Computed values

According to DFT-r2SCAN, a (112)-oriented Mg<sub>3</sub>W<sub>2</sub>Mo<sub>3</sub>N<sub>10</sub> surface in Cmcm has a work function Φ of 4.99 eV.
At the DFT-r2SCAN level, a (104)-oriented Fe<sub>3</sub>Co<sub>3</sub>Rh<sub>2</sub> surface in P4/mmm shows a work function Φ of 4.80 eV.